At the PBEsol level, CdO4Zn3 (No. 160) shows a lowest ω_opt(Γ) (< 0 if imaginary) of 40.76 1/cm, a κ_l,avg (300 K) of 11.24 W m⁻¹ K⁻¹, a 300 K lattice thermal conductivity (LTC) transverse to the c axis of 14.05 W m⁻¹ K⁻¹ and an average κ_L at 300 K (isotopically pure) of 11.93 W m⁻¹ K⁻¹.